First-principles data

ZrTa2Fe3 in P4/mmm, +2.4% biaxial strain in the (001) plane, other dimensions held | SCAN | magnetization M: 0.4 μB per atom
tetragonal AlFe8 in I4/mmm, No. 139 | DFT-PBEsol | magnetization M: 1.8 μB per atom
monoclinic O6OsSr2Zn in C2/m, No. 12 | DFT-PBEsol | magnetization M: 0.2 μB per atom
orthorhombic CaMn2O5 in Pmmn, No. 59, +3% [001] uniaxial strain | AM05 | magnetization M: 0.0 μB per atom